According to Pollmann-Büttner model on r²SCAN, with the ions' screening, MgNaN (Pbcm, #57) has a direct exciton binding energy including phonon screening of 0.0093 eV and a direct-exciton radius r_exc including lattice polarization of 30.4 Å.